Calculated properties

crystal	space group	system	method	specific surface energy [J/m2]
palmierite-type Ba3Nb2O8	R-3m	(01-15) surface	r2SCAN	0.63